Computed values

alpha-cristobalite SiO2 (101) surface carrying 4.9 × 10¹⁴ single silanols/cm², band of the Si-O stretch of O bonded to La and Si (the lower in wavenumber of 2 such; one mode per cell) at the reacting site before the step La-O-H* + HfCl4 → La-O-HfCl3* + HCl (earlier: LaCp3 binds at O-H and loses Cp as CpH, then H2O replaces the grafted group's Cp with OH, releasing CpH (twice)), 1.6 nm² cell | PBEsol (remark: not checked against measurements; other bonds also changed, which the equation doesn't show) | absolute IR intensity A per cell (E-field perpendicular to the surface) 0.4 km/mol